Calculated properties

LaYRhNi (Amm2, no. 38) / DFT (r2SCAN) / E_form: -0.56 eV/atom
VCu (Pm-3m, no. 221), in the VRu lattice / DFT (LDA) / density of states within about 0.2 eV of the Fermi energy: 1.105 states/eV per atom / average Fermi velocity: 2.166 10⁵ m/s